Crystal, Symmetry, Functional, Remark, B/G, vl [km/s], Transverse wave speed cT [km/s], Mean sound speed [km/s], Debye temperature (ΘD) [K], Glass limit of κ_lat [W/m-K]
Sc5Ir4Cu, P4/mmm, r2SCAN, "metallic, and in good metals electrons carry most of the heat", 2.02, 4.92, 2.69, 3.00, 349, 0.88
Ti2NiIr2AuAl2, P-4m2, r2SCAN, "metallic, and in good metals electrons carry most of the heat", 2.73, 5.10, 2.53, 2.84, 348, 0.96
Nb4FeBi2, I4/mcm, r2SCAN, "metallic, and in good metals electrons carry most of the heat", 1.86, 4.36, 2.44, 2.72, 297, 0.69
Ni5AuTe8, F-43m, r2SCAN, "metallic, and in good metals electrons carry most of the heat", 3.12, 3.80, 1.80, 2.03, 213, 0.51
ZrCoNi2, P4/mmm, r2SCAN, "metallic, and in good metals electrons carry most of the heat", 1.91, 5.94, 3.30, 3.67, 467, 1.3
CsCdBr3, P63/mmc, r2SCAN+rVV10, -, 3.36, 2.28, 1.05, 1.19, 110, 0.23
LiIrSn4, I4/mcm, r2SCAN, "metallic, and in good metals electrons carry most of the heat", 1.42, 4.17, 2.51, 2.78, 300, 0.68
Cr7Mn, R-3m, r2SCAN, "metallic, and in good metals electrons carry most of the heat", 0.75, 5.85, 4.05, 4.41, 555, 1.4
GaAl2Sb3, Cc, r2SCAN+rVV10, -, 1.73, 4.65, 2.65, 2.95, 286, 0.59
MnPdO6, P1, r2SCAN+rVV10, -, 2.59, 4.15, 2.09, 2.35, 310, 0.91
Zn2SnF6, P-31m, r2SCAN, -, 3.35, 4.73, 2.19, 2.46, 304, 0.87
Mg3Ag2Zn7, R-3m, r2SCAN, "metallic, and in good metals electrons carry most of the heat", 1.80, 4.76, 2.69, 2.99, 350, 0.87
In(TeO3)F, P21/c, r2SCAN+rVV10, -, 1.82, 3.38, 1.90, 2.12, 260, 0.68
Rh2ZnSn4, R-3m, r2SCAN, "metallic, and in good metals electrons carry most of the heat", 2.86, 3.97, 1.94, 2.18, 235, 0.58
GaSnO2F, P4mm, r2SCAN, -, 1.64, 4.36, 2.53, 2.80, 349, 0.91
HfPo, P63/mmc, r2SCAN, "metallic, and in good metals electrons carry most of the heat", 1.67, 3.59, 2.07, 2.30, 233, 0.50